Computed values

At the RPBE//r²SCAN+rVV10 level, the removal of one surface atom as SiCl(g) on H-passivated Si(110) slab, one H per top Si atom, with 0.8 HCl per square nanometre adsorbed on it (1.25 nm² cell) (remark: not checked against measurements; a rebuilt layer, which a real surface needn't reach; an upper bound) shows an energy cost of removal at the easiest site found, with any ligands abstracted from the surface of 4.50 eV.
At the r²SCAN+rVV10 level, HfO2 in the tetragonal P42/nmc structure with Gd replacing 6.25% of the cations, charge-balanced by vacancies on 1.56% of the O sites (clamped to the polar phase's (111) plane at +3% biaxial strain, in its own lowest orientation, one quasi-random Hf30Gd2O63 cell) (remark: the tetragonal cell is distorted, and is tetragonal only on average) shows an effective coordination number of Gd of 7.5, a mean interatomic distance from Gd to its bonded neighbors of 2.356 Å, an effective coordination number of Hf of 6.4, a mean interatomic distance from Hf to its bonded neighbors of 2.132 Å, an effective coordination number of O of 3.3 and a mean interatomic distance from O to its bonded neighbors of 2.143 Å.
At the CCSD(T)//ωB97X-D3(BJ) level, gaseous [CuF]2 (name: copper monofluoride dimer) (remark: not checked against measurements) shows a vertical electron affinity (VEA) of 1.98 eV, an adiabatic EA of 2.08 eV and an anion vertical detachment energy of 2.34 eV.
At the DFT-r2SCAN level, P6_3mc AlN ((0001) film at -1% biaxial strain, uniform polarization reversal through the layered hexagonal structure) shows a spontaneous polarization P_s (half the switched charge along c) of 139.5 μC/cm2.
According to RPBE ΔSCF on r²SCAN+rVV10 geometries, a B atom (in B2H5; bonded to 3 H and B, and to 2 Ru of the surface; one of 2 alike) of reacted B2H6 (split into B2H5 (on Ru) and H (on Ru)) on O(2×2)/Ru(0001) surface with hcp-site O at 1/4 ML coverage (coverage 0.99 per nm²) (remark: its lab check passed, but had no case like this; other products may be lower) has a B 1s core-level binding energy relative to E_F (calibrated against one experimental peak) of 189.08 eV.
At the DFT (LDA) level, gadolinium-doped wurtzite Al0.75Sc0.25N (16.7% of cation sites) (stress-free, one quasi-random Al28Sc12Gd8N48 cell) (remark: not checked against measurements) shows a lattice parameter a of 3.333 Å and a lattice parameter c of 5.021 Å.
According to r²SCAN+rVV10, pseudomorphic Os on V(110) (remark: this method missed its lab check on wetting; the slab's magnetism may be an artefact) has an energy cost per atom of growing monolayer 2 from strain-free bulk metal of 0.86 eV, an energy cost per atom of growing monolayer 3 from strain-free bulk metal of 0.48 eV and an energy of the substrate-capped first monolayer relative to the uncapped overlayer, per film atom of 0.00 eV.
According to B2GP-PLYP-D3(BJ)//ωB97X-D3(BJ), gaseous MgBr (name: magnesium monobromide) (remark: not checked against measurements) has an IE_v of 7.70 eV, an IP_ad of 7.64 eV, a vertical electron affinity (VEA) of 1.41 eV, an adiabatic EA of 1.55 eV and an anion vertical detachment energy of 1.67 eV.